Computed values

Au₅Mg₄Pd (C2/m) / r2SCAN meta-GGA / shortest Mg–Au distance: 2.70 angstrom / shortest Mg–Pd distance: 2.77 angstrom / shortest Pd–Au distance: 2.82 angstrom
GeO₆PtSr (P3̄1c) / r2SCAN meta-GGA / shortest Ge–O distance: 1.89 angstrom / shortest Pt–O distance: 1.95 angstrom / shortest Sr–O distance: 2.52 angstrom
AuFe₄Pd₅ (P4/mmm) / r2SCAN meta-GGA / shortest Fe–Pd distance: 2.63 angstrom / smallest gold–gold separation d_min: 2.74 angstrom
barium germanate (P6̄2m) / r2SCAN meta-GGA / shortest Ge–O distance: 1.72 angstrom / shortest Ba–O distance: 2.62 angstrom
Br₆CaGeTl₂ (R3) / r2SCAN+rVV10 / shortest Ge–Br distance: 2.77 angstrom / shortest Ca–Br distance: 2.84 angstrom / shortest Tl–Br distance: 3.28 angstrom
LaSc5Zn4 (P4/mmm) / r2SCAN meta-GGA / shortest Sc–Zn distance: 2.87 angstrom / smallest lanthanum–lanthanum separation d_min: 3.35 angstrom
Ba₅LaPt₄ (C2/m) / r2SCAN meta-GGA / shortest La–Pt distance: 3.04 angstrom / shortest Ba–Pt distance: 3.06 angstrom
K₂LiO₄Sb (I4̄) / r2SCAN meta-GGA / shortest Sb–O distance: 1.89 angstrom / shortest Li–O distance: 1.99 angstrom / shortest K–O distance: 2.64 angstrom
GeMoRu (P6̄m2) / r2SCAN meta-GGA / shortest Ru–Ge distance: 2.44 angstrom / smallest molybdenum–molybdenum separation d_min: 2.81 angstrom
Li₅Ni₃O₁₀Sn₂ (P1̄) / r2SCAN+U / shortest Ni–O distance: 1.94 angstrom / shortest Li–O distance: 1.97 angstrom / shortest Sn–O distance: 2.01 angstrom
CaKO₄P (Pnma) / r2SCAN meta-GGA / shortest P–O distance: 1.53 angstrom / shortest Ca–O distance: 2.45 angstrom / shortest K–O distance: 2.53 angstrom
CFN₂Y (P2₁/m) / r2SCAN meta-GGA / shortest C–N distance: 1.21 angstrom / shortest Y–F distance: 2.32 angstrom